Simulation summary

| Crystal | Symmetry | System | Functional | Result |
|---|---|---|---|---|
| Mg2SeTe | I-42d | -0.75% biaxial strain in the (100) plane | r²SCAN | lowest ω_opt(Γ) (< 0 if imaginary) 67.46 cm-1; average κL at 300 K 10.83 W/m·K; 300 K lattice thermal conductivity (LTC) transverse to the c axis 10.95 W/m·K; κL,c(300 K) 10.60 W/m·K; average κL at 300 K (isotopically pure) 11.37 W/m·K |
| BaAgAl6 | P4/mmm | - | PET-OMat-S (machine-learned potential) | lowest ω_opt(Γ) (< 0 if imaginary) -108.8 cm-1 |